Simulation summary

Formula & Space group & Case & Theory & Remark & Lowest optical phonon at the zone centre (negative if imaginary) [cm⁻¹] \\
\hline
CsK2ScP2O8 & P-3m1 & - & HSE12 & - & 51.16 \\
Ti-Ni-Pd compound Ti4NiPd & P4/mmm & - & r2SCAN meta-GGA & - & 110.4 \\
calcium zirconium tin nitride Ca2ZrSnN4 & P2/m & - & MACE-MPA-0 (machine-learned potential) & - & 88.22 \\
Mg2Cd5STe6 & R3m & biaxial ε∥ = +2.4%, (0001) plane & DFT (PBEsol) & - & 17.12 \\
HgBe3S3Se & R3m & +2% [11-20] uniaxial strain, lateral dimensions fixed & DFT (PBEsol) & - & 36.99 \\
silver magnesium zinc arsenide Ag2MgZnAs2 & P-4m2 & - & GAM & - & -43.44 \\
Au-Cu compound Au3Cu5 & Cmmm & at 12 gigapascals & DFT (PBEsol) & - & 70.37 \\
Ba-Mn-Sn compound BaMn2Sn2 & I4/mmm & - & DFT (PBEsol) & doubtful: a reported test of magnetic order or of stability may not show what is said of it & 25.62 \\